Calculated properties

WAl5 in P6322, substitutional W on the Al sublattice paired with a single Al vacancy / r²SCAN (remark: this method missed its lab check on diffusion in compounds) / effective formation energy at 300 °C and exact stoichiometry: 3.01 eV
Al6Re in Cmcm, Re on Al's site paired with one Al vacancy / GGA-PBEsol (remark: the same calculation in r2SCAN missed its lab check on diffusion in compounds) / effective formation energy at 300 °C and exact stoichiometry: 3.03 eV
single Si adatom on the mixed Si/V-terminated C40-VSi2(0001) surface, surface reconstruction not considered / GGA-PBEsol (remark: not checked against measurements; uses lower magnetic states in which it wasn't relaxed; this ideal face wouldn't be stable in equilibrium) / effective formation energy with chemical potentials set by the stoichiometric bulk crystal at 300 °C: 0.28 eV
AlHf in Cmcm, Al(i) / RPBE (remark: not checked against measurements) / effective formation energy at 300 °C and exact stoichiometry: 3.05 eV
Si adatom on Si-terminated A15 Mo3Si(210), unreconstructed, termination with the lowest surface energy / GGA-PBEsol (remark: not checked against measurements; this ideal face wouldn't be stable in equilibrium) / effective formation energy with chemical potentials set by the stoichiometric bulk crystal at 300 °C: -1.25 eV
the Al adatom on Al/Y-terminated C15 Al2Y(111), ideal cut, lowest-energy termination / RPBE (remark: not checked against measurements; uses lower magnetic states in which it wasn't relaxed; this ideal face wouldn't be stable in equilibrium) / effective formation energy with chemical potentials set by the stoichiometric bulk crystal at 300 °C: 0.96 eV
Al adatom on Al-terminated D023 Al3Zr(110), unreconstructed, termination with the lowest surface energy / r²SCAN (remark: not checked against measurements; uses lower magnetic states in which it wasn't relaxed) / effective formation energy with chemical potentials set by the stoichiometric bulk crystal at 300 °C: 0.31 eV
adatom of lanthanum on the C15 Al2La(111) surface with lanthanum as the outermost layer, surface reconstruction not considered / GGA-PBEsol (remark: not checked against measurements; another, rearranged cut of this plane is lower; this ideal face wouldn't be stable in equilibrium) / effective formation energy with chemical potentials set by the stoichiometric bulk crystal at 300 °C: 1.62 eV
the Zr vacancy on Al/Zr-terminated CrB-type ZrAl(001), ideal cut / r²SCAN (remark: not checked against measurements; its lowest form is Al vacancy plus Al on Zr's site; may include the magnetism of the slab's underside; uses lower magnetic states in which it wasn't relaxed; this ideal face wouldn't be stable in equilibrium) / effective formation energy with chemical potentials set by the stoichiometric bulk crystal at 300 °C: 0.74 eV
the Hf vacancy on Hf/Si-terminated C49 HfSi2(001), ideal cut / r²SCAN (remark: not checked against measurements; its lowest form is Si vacancy plus Si on Hf's site; this ideal face wouldn't be stable in equilibrium) / effective formation energy with chemical potentials set by the stoichiometric bulk crystal at 300 °C: 0.41 eV
single scandium atom adsorbed on the Al-terminated (111) facet of Al2Sc in the C15 phase, unreconstructed, termination with the lowest surface energy / r²SCAN (remark: not checked against measurements; uses lower magnetic states in which it wasn't relaxed) / effective formation energy with chemical potentials set by the stoichiometric bulk crystal at 300 °C: 0.41 eV
V_Al on the Al-terminated D0_22 Al3Ti(001) surface, unreconstructed, termination with the lowest surface energy / r²SCAN (remark: not checked against measurements) / effective formation energy with chemical potentials set by the stoichiometric bulk crystal at 300 °C: 0.69 eV
Cu vacancy on Al/Cu-terminated D513 Cu2Al3(10-10), unreconstructed, termination with the lowest surface energy / RPBE (remark: not checked against measurements; its lowest form is Cu vacancy plus Al on Cu's site plus Cu on Al's site; this ideal face wouldn't be stable in equilibrium) / effective formation energy with chemical potentials set by the stoichiometric bulk crystal at 300 °C: -0.06 eV
Au vacancy on Al/Au-terminated fluorite AuAl2(110), surface reconstruction not considered / r²SCAN (remark: not checked against measurements; its lowest form is Al vacancy plus Al on Au's site; may depend on the cell's size; this ideal face wouldn't be stable in equilibrium) / effective formation energy with chemical potentials set by the stoichiometric bulk crystal at 300 °C: 1.23 eV
Pt2Si in I4/mmm, Pt(i) / r²SCAN (remark: not checked against measurements) / effective formation energy at 300 °C and exact stoichiometry: 2.87 eV
CaSi2 in R-3m, V(Ca) / GGA-PBEsol (remark: the same calculation in r2SCAN missed its lab check on diffusion in compounds) / effective formation energy at 300 °C and exact stoichiometry: 1.04 eV
NbSi2 in P6222, Nb(i) / r²SCAN (remark: not checked against measurements) / effective formation energy at 300 °C and exact stoichiometry: 5.87 eV
AlNi in Pm-3m, V(Ni) / RPBE (remark: the same calculation in r2SCAN missed its lab check on diffusion in compounds) / effective formation energy at 300 °C and exact stoichiometry: 0.61 eV
single lutetium adatom on the lutetium/silicon-terminated (001) face of CrB-structured LuSi, surface reconstruction not considered / r²SCAN (remark: not checked against measurements; uses lower magnetic states in which it wasn't relaxed; this ideal face wouldn't be stable in equilibrium) / effective formation energy with chemical potentials set by the stoichiometric bulk crystal at 300 °C: 1.64 eV
CaAl2 in Fd-3m, Al(i) / RPBE (remark: not checked against measurements) / effective formation energy at 300 °C and exact stoichiometry: 2.77 eV
Si vacancy on the Hf/Si-terminated (211) surface of CuAl2-type Hf2Si, unreconstructed, termination with the lowest surface energy / RPBE (remark: not checked against measurements; this ideal face wouldn't be stable in equilibrium) / effective formation energy with chemical potentials set by the stoichiometric bulk crystal at 300 °C: 0.94 eV
Al vacancy on Al/Mo-terminated A15 Mo3Al(211), unreconstructed, termination with the lowest surface energy / GGA-PBEsol (remark: not checked against measurements; its lowest form is Mo vacancy plus Mo on Al's site; this ideal face wouldn't be stable in equilibrium) / effective formation energy with chemical potentials set by the stoichiometric bulk crystal at 300 °C: 1.60 eV
Mo adatom on the terminating Al layer of the C2/m Al8Mo3(201) slab, most stable displacive 1×1 reconstruction found, indexed in the β = 101° cell / RPBE (remark: not checked against measurements; a lower form of the defect may exist; this form of the face wouldn't be stable in equilibrium) / effective formation energy with chemical potentials set by the stoichiometric bulk crystal at 300 °C: 0.67 eV
the Sc adatom on Al/Sc-terminated L12 Al3Sc(100), ideal cut, lowest-energy termination / RPBE (remark: not checked against measurements; uses lower magnetic states in which it wasn't relaxed) / effective formation energy with chemical potentials set by the stoichiometric bulk crystal at 300 °C: 2.43 eV
surface Si vacancy on Si-terminated RuSi(210) (CsCl structure), unreconstructed, termination with the lowest surface energy / GGA-PBEsol (remark: not checked against measurements; this ideal face wouldn't be stable in equilibrium) / effective formation energy with chemical potentials set by the stoichiometric bulk crystal at 300 °C: 0.34 eV
palladium monovacancy on the mixed palladium–silicon termination of Fe2P-type Pd2Si(11-21), surface atoms displaced to the lowest-energy structure found in the as-cut cell / GGA-PBEsol (remark: not checked against measurements; the crystal distorts easily, so it may depend on the cell) / effective formation energy with chemical potentials set by the stoichiometric bulk crystal at 300 °C: 0.71 eV
atomic aluminum adsorbed on the Al-terminated (11-1) surface of CuAl in the C2/m structure, most stable displacive 1×1 reconstruction found, indexed in the β = 125° cell / GGA-PBEsol (remark: not checked against measurements; another, rearranged cut of this plane is lower; this form of the face wouldn't be stable in equilibrium) / effective formation energy with chemical potentials set by the stoichiometric bulk crystal at 300 °C: -0.07 eV
Al5Mo in R-3c, Mo on Al's site paired with one Al vacancy / r²SCAN (remark: this method missed its lab check on diffusion in compounds) / effective formation energy at 300 °C and exact stoichiometry: 3.26 eV
HfAl3 in I4/mmm, V(Hf), D0_22 structure / r²SCAN (remark: this method missed its lab check on diffusion in compounds) / effective formation energy at 300 °C and exact stoichiometry: 2.19 eV
silicon monovacancy on the mixed silicon–zirconium termination of CuAl2-type Zr2Si(211), unreconstructed, termination with the lowest surface energy / RPBE (remark: not checked against measurements; this ideal face wouldn't be stable in equilibrium) / effective formation energy with chemical potentials set by the stoichiometric bulk crystal at 300 °C: 0.78 eV
the Ti adatom on Si/Ti-terminated FeB-type TiSi(110), ideal cut / GGA-PBEsol (remark: not checked against measurements; uses lower magnetic states in which it wasn't relaxed; another, rearranged cut of this plane is lower; this ideal face wouldn't be stable in equilibrium) / effective formation energy with chemical potentials set by the stoichiometric bulk crystal at 300 °C: 0.90 eV
Si vacancy on Rh-terminated Pnma Rh2Si(100), unreconstructed, termination with the lowest surface energy / RPBE (remark: not checked against measurements) / effective formation energy with chemical potentials set by the stoichiometric bulk crystal at 300 °C: 0.53 eV